Computed values

When the (100) surface of Zr2PdH2 in I4/mmm (4.7 Å film) is calculated with HSE06 (remark: doubtful: it includes the strain energy of another functional's geometry), the specific surface energy is 1.75 J/m². When ZrIn3(100) surface in I4/mmm (8.4 Å film) is calculated with r2SCAN+SOC, the specific surface energy is 1.22 J/m². When NiSn(10-11) surface in P6/mmm (11.4 Å film) is calculated with HSE06 (remark: doubtful: it includes the strain energy of another functional's geometry), the specific surface energy is 1.24 J/m². We ran optB88-vdW on the (100) surface of Ag8Cu in P-1 (9.4 Å film) (remark: doubtful: it includes the strain energy of another functional's geometry) and found that its specific surface energy is 1.23 J/m². When the (11-20) surface of SnGe4Se2Te3 in R3m (8.3 Å film) is calculated with PBEsol, the specific surface energy is 0.30 J/m². We ran mBEEF on Cs2SnCl3Br(100) surface in I4mm (13.7 Å film) (remark: doubtful: it includes the strain energy of another functional's geometry) and found that its specific surface energy is 0.14 J/m². When Be2Hf(11-20) surface in P6/mmm (7.5 Å film) is calculated with TM, the specific surface energy is 3.01 J/m². When TiAgAl2(100) surface in I-4m2 (5.8 Å film) is calculated with PBEsol, the specific surface energy is 1.75 J/m². When RuNi2Cu(11-20) surface in R3m (6.4 Å film) is calculated with PET-OMat-S (machine-learned potential), the specific surface energy is 2.22 J/m². We ran r²SCAN on MgCd4S3Te2(100) surface in I-4m2 (6.5 Å film) and found that its specific surface energy is 0.41 J/m². We ran PBEsol on Zr3PtPd2Al3(10-10) surface in P-62m (17.9 Å film) and found that its specific surface energy is 2.08 J/m². When GdCuIn(10-10) surface in P-62m (19.2 Å film) is calculated with MACE-MPA-0 (machine-learned potential), the specific surface energy is 1.14 J/m².